{"compound": "Pca2_1 HfO2 (101) slab in vacuum (8 cation layers)", "system": "c as polar axis, peroxo groups on both surfaces from 1 additional O per 36 Å² on each", "method": "HSE06 on r²SCAN+rVV10 geometries", "remark": "not checked against measurements; it may have no barrier to the lower form; only metastable; the k-mesh can miss a band edge", "ionization potential E_vac − E_VBM at the positively polarized surface [eV]": 4.67, "E_vac − E_CBM at the positive polar face [eV]": 1.68, "computed VBM–CBM gap (counting any surface states) [eV]": 2.99}
{"compound": "Pca2_1 ZrO2 (100) slab in vacuum (6 cation layers)", "system": "polar axis c, 1×2 cell, bare, doped with 1 N for O and 1 F for O per 51 Å² cell, dopants in the second cation layer", "method": "r²SCAN+rVV10", "remark": "not checked against measurements; the doped film is only metastable; the k-mesh can miss a band edge", "ionization energy (IE) on the side nearer the dopant atoms [eV]": 7.20, "ionization energy at the surface far from the dopants [eV]": 7.53, "depth of the conduction band minimum below the vacuum level of the face near the dopants [eV]": 3.53, "EEA at the face opposite the dopant side [eV]": 3.86, "computed VBM–CBM gap (counting any surface states) [eV]": 3.67}